optB88-vdW//r²SCAN+rVV10 run on bare amorphous HfO₂ substrate, reaction Ru(PhEt)(Et-chd) → Ru(PhEt)* + Et-chd (Ru(PhEt)(Et-chd) = (1-ethyl-1,4-cyclohexadiene)(ethylbenzene)ruthenium), slab cell with a surface area of 1.19 nm² (remark: r2SCAN+rVV10 missed its lab check on barriers; a lower path may exist; crowded by its periodic images; one patch of a glass that a learned potential made) finished: activation barrier (from the adsorbed state) = 1.46 eV, transition-state energy (relative to the separated reactants) = -0.26 eV